PET-OMAD-S (machine-learned potential) run on Ti4B3C in Pm-3m finished: speed of sound (longitudinal, polycrystalline) = 8.370 km/s, shear sound speed (polycrystalline) = 4.455 km/s, θD from elastic constants = 667.8 K
MACE-MPA-0 (machine-learned potential) run on Rh2CuTe4 in Fd-3m, #227 finished: speed of sound (longitudinal, polycrystalline) = 3.760 km/s, shear sound speed (polycrystalline) = 1.693 km/s, θD from elastic constants = 196.6 K